Computed values

Q: What does DFT-HSE06 give for SrAl6 (P4/mmm)?
A: The density of states N(E) averaged over approximately E_F ± 0.4 eV is 0.238 states/eV per atom.

Q: What does HISS give for FeAl6 (Cmcm)?
A: The density of states N(E) averaged over approximately E_F ± 0.4 eV is 0.230 states/eV per atom.